First-principles data

- zb-ZnO:Ce with Ce on 2.08% of cation sites and compensating cation vacancies on 2.08%, unstressed, disorder represented by a single Zn46CeO48 quasirandom cell: r2SCAN+rVV10 effective coordination number of Zn 4.0, mean bond length of Zn 1.965 Å, effective coordination number of Ce 4.4, mean bond length of Ce 2.209 Å, effective coordination number of O 3.9, mean bond length of O 1.968 Å
- wz-ZnS with a cation-site Mg concentration of 25%, unstressed, disorder represented by a single Zn36Mg12S48 quasirandom cell: r2SCAN+rVV10 effective coordination number of Zn 4.0, mean bond length of Zn 2.334 Å, effective coordination number of Mg 4.0, mean bond length of Mg 2.424 Å, effective coordination number of S 4.0, mean bond length of S 2.353 Å
- layered hexagonal (held flat) Zn0.67Mg0.33O with uncompensated vacancies on 4.17% of the O sites, unstressed, disorder represented by a single Zn32Mg16O46 quasirandom cell: r2SCAN+rVV10 effective coordination number of Zn 4.3, mean bond length of Zn 2.037 Å, effective coordination number of Mg 4.8, mean bond length of Mg 2.027 Å, effective coordination number of O 4.6, mean bond length of O 2.032 Å
- ZnS:Mg (33.3 cat%), layered hexagonal structure with the layers fixed flat, unstressed, disorder represented by a single Zn32Mg16S48 quasirandom cell: r2SCAN+rVV10 effective coordination number of Zn 3.6, mean bond length of Zn 2.339 Å, effective coordination number of Mg 4.5, mean bond length of Mg 2.487 Å, effective coordination number of S 3.8, mean bond length of S 2.385 Å
- wurtzite ZnO with Na on 8.33% of the cation sites and B on 8.33% of the cation sites, stress-free, one quasi-random Zn40Na4B4O48 cell: r2SCAN+rVV10 effective coordination number of Zn 3.8, mean bond length of Zn 1.961 Å, effective coordination number of Na 4.0, mean bond length of Na 2.189 Å, effective coordination number of B 3.2, mean bond length of B 1.421 Å
- zb-ZnO:Li,B with Li on 8.33% and B on 8.33% of cation sites, unstressed, disorder represented by a single Zn40Li4B4O48 quasirandom cell: r2SCAN+rVV10 effective coordination number of Zn 3.9, mean bond length of Zn 1.960 Å, effective coordination number of B 3.5, mean bond length of B 1.451 Å, effective coordination number of Li 3.7, mean bond length of Li 1.934 Å